{"formula": "BaTi6O13", "sg": "P-1", "xc": "DFT-r2SCAN", "a-axis lattice thermal conductivity at 300 K (r2SCAN, phonon BTE) [W m⁻¹ K⁻¹]": 2.32, "phonon thermal conductivity along b at 300 K from r²SCAN Boltzmann transport calculations [W m⁻¹ K⁻¹]": 2.35, "c-axis phonon thermal conductivity κph at T = 300 K (Boltzmann transport equation, r²SCAN meta-GGA) [W m⁻¹ K⁻¹]": 2.15, "phonon mean free path at 50% cumulative lattice thermal conductivity at 300 K (BTE, r2SCAN) [nm]": 26.5, "κL (avg., isotopically pure, 300 K, r2SCAN-BTE) [W m⁻¹ K⁻¹]": 2.33, "Γ_4ph/Γ_total of heat-carrying phonons at 300 K (r2SCAN, BTE) [%]": 6.0}
{"formula": "LiAl2PS2", "sg": "Cmc21", "xc": "DFT-r2SCAN", "a-axis lattice thermal conductivity at 300 K (r2SCAN, phonon BTE) [W m⁻¹ K⁻¹]": 42.39, "phonon thermal conductivity along b at 300 K from r²SCAN Boltzmann transport calculations [W m⁻¹ K⁻¹]": 11.17, "c-axis phonon thermal conductivity κph at T = 300 K (Boltzmann transport equation, r²SCAN meta-GGA) [W m⁻¹ K⁻¹]": 28.13, "phonon mean free path at 50% cumulative lattice thermal conductivity at 300 K (BTE, r2SCAN) [nm]": 146.8, "κL (avg., isotopically pure, 300 K, r2SCAN-BTE) [W m⁻¹ K⁻¹]": 27.67, "Γ_4ph/Γ_total of heat-carrying phonons at 300 K (r2SCAN, BTE) [%]": 11.7}
{"formula": "CrMoSe2S2", "sg": "P-6m2", "xc": "r2SCAN+rVV10", "remark": "without scattering by spins", "a-axis lattice thermal conductivity at 300 K (r2SCAN, phonon BTE) [W m⁻¹ K⁻¹]": 62.35, "phonon thermal conductivity along b at 300 K from r²SCAN Boltzmann transport calculations [W m⁻¹ K⁻¹]": 62.35, "c-axis phonon thermal conductivity κph at T = 300 K (Boltzmann transport equation, r²SCAN meta-GGA) [W m⁻¹ K⁻¹]": 1.50, "κL (avg., isotopically pure, 300 K, r2SCAN-BTE) [W m⁻¹ K⁻¹]": 47.65, "highest principal lattice thermal conductivity (LTC) at 300 K from an r2SCAN phonon BTE calculation [W m⁻¹ K⁻¹]": 62.35}
{"formula": "Cu2SiSe2S", "sg": "Cmc21", "xc": "DFT-r2SCAN", "a-axis lattice thermal conductivity at 300 K (r2SCAN, phonon BTE) [W m⁻¹ K⁻¹]": 3.96, "phonon thermal conductivity along b at 300 K from r²SCAN Boltzmann transport calculations [W m⁻¹ K⁻¹]": 3.95, "c-axis phonon thermal conductivity κph at T = 300 K (Boltzmann transport equation, r²SCAN meta-GGA) [W m⁻¹ K⁻¹]": 4.67, "phonon mean free path at 50% cumulative lattice thermal conductivity at 300 K (BTE, r2SCAN) [nm]": 193.0, "κL (avg., isotopically pure, 300 K, r2SCAN-BTE) [W m⁻¹ K⁻¹]": 4.22, "4ph share of heat-carrying phonon scattering at T = 300 K in r2SCAN [%]": 14}